## O-vacancy–N complex near the interface of SiO2 on the basal polar faces of 4H-SiC, 0.7 Å deep in amorphous SiO2 measured from interface 2, SiO2 on the (000-1) C face of 4H-SiC
HISS results
remark: one site in one model; shallow levels aren't counted
stable charge state in the p-type limit (EF at the top of the 4H-SiC valence band): 1 e
stable defect charge in the n-type limit (EF = E_CBM) of 4H-SiC: -1 e